Calculated properties

optB88-vdW//r2SCAN+rVV10 run on clean W(110) surface, HfI4 adsorbed on a full inhibitor layer of 3-hexyne (bound by hexyne → C6H9* + ½ H2; 3.4 per nm²), less one molecule per cell,, 1.48 nm² cell (remark: not checked against measurements) finished: molecular adsorption energy (negative if bound) = -0.96 eV